Compound & Symmetry & Theory & Remark & ΔE$_f$ [eV/atom] \\
\hline
MoRu$_2$Si$_3$Zr$_3$ & Amm2, #38 & DFT (PBEsol) & - & -0.92 \\
B$_4$TaV & Immm, #71 & DFT (PBEsol) & - & -0.74 \\
AlOSc$_3$ & Pm$\bar{3}$m, #221 & WC & - & -1.55 \\
AsGa$_4$PSb$_2$ & R3m, #160 & DFT (PBEsol) & - & -0.18 \\
In5Al2AsSb6 & R3m & DFT (PBEsol) & - & -0.09 \\
Ga$_5$InN$_7$Sc & R3m, #160 & DFT (PBEsol) & - & -0.60 \\
As$_4$Si$_3$ & P$\bar{4}$3m, #215 & TPSS & - & -0.01 \\
AgCsSe & P6$_3$/mmc, #194 & DFT-LDA & doubtful: it includes the strain energy of another functional's geometry & -0.66 \\
AlCdRh$_2$ & Fm$\bar{3}$m, #225 & RPA@r2SCAN & - & -0.56 \\
Ca2HfZrGe2O10 & P-1 & DFT-LDA & doubtful: it includes the strain energy of another functional's geometry & -3.07 \\
HfN$_4$VZr$_2$ & P$\bar{6}$m2, #187 & r2SCAN+SOC & - & -1.59 \\
IrPtW$_2$ & Cmmm, #65 & SCAN & doubtful: it includes the strain energy of another functional's geometry & -0.30 \\
Br$_4$Cl$_2$Rb$_2$Ti & I4/mmm, #139 & PET-OMat-S (machine-learned potential) & - & -1.76 \\
Cd4ZnSe2Te3 & R3m & optB88-vdW & doubtful: it includes the strain energy of another functional's geometry & -0.48 \\
PtTa & P4/nmm, #129 & DFT-LDA & - & -0.61 \\
Ca$_5$P$_8$ & C2/m, #12 & DFT (PBEsol) & - & -0.95 \\
AsGa$_4$In$_2$NP$_4$ & P1, #1 & MACE-MPA-0+D3(BJ) (machine-learned potential) & - & -0.27 \\
HfMoNi$_6$ & P$\bar{6}$m2, #187 & MS1 & - & -0.25 \\
N$_4$SiSnZn$_2$ & I$\bar{4}$, #82 & PET-OMAD-S (machine-learned potential) & - & -0.48 \\
AlSiTi & P$\bar{6}$2m, #189 & DFT (PBEsol) & - & -0.48 \\
AlGaMgS$_2$SeTe & P1, #1 & hybrid DFT (HSE06) & - & -0.99 \\
K2Ag2TiSe4 & C222 & DFT (PBEsol) & - & -0.90 \\
CdPbSSe & R3m, #160 & DFT-LDA & - & -0.54 \\
MgNZr$_3$ & Pmmm, #47 & DFT (r2SCAN) & - & -0.80 \\